Compound; Theory; Remark; Optical dielectric constant; ε_s
amorphous Hf70Al23Ta7 oxide; r2SCAN+rVV10; a learned potential made the glass; 4.08; 17.8
a-Si0.85Ti0.15O2; r2SCAN+rVV10; a learned potential made the glass; 2.38; 4.66
a-Ta0.59Nb0.22Zr0.1Ga0.09O2.36; r2SCAN+rVV10; a learned potential made the glass; 4.29; 21.0
a-Nb0.48Hf0.26Y0.2Zr0.06O2.14; r2SCAN+rVV10; a learned potential made the glass; 4.49; 22.7